1. initially bare monoclinic ZrO2 (-111) surface at a HCl coverage of 6.8 nm⁻², surface area of 1.33 nm² per cell: r2SCAN+rVV10 (remark: a rebuilt layer, which a real surface needn't reach; from a provisional projection) avg. ICOHP (O–Zr back bonds, intact), before modification, surface O binding 1 added H -3.96 eV, ⟨ICOHP⟩ of intact O–Zr backbonds, after modification, surface O with 1 added H -3.03 eV